DFT results

silicon (Si), B_Si-Te_Si associate, charge 0, spin 1/2, about Cs symmetry, nucleus: Si with 4 Si at 2.36 Å, 5.8 Å from the atom with the most spin, mean of 2 alike
functional: r2SCAN on HSE06 geometries
remark: the cell is far too small for this state; sensitive to the k-mesh; the isotropic part lacks core polarization
isotropic hyperfine constant a(²⁹Si): -20.0 MHz
axial spin-dipolar term b of the ²⁹Si A-tensor (A∥ = a_iso + 2b): -0.29 MHz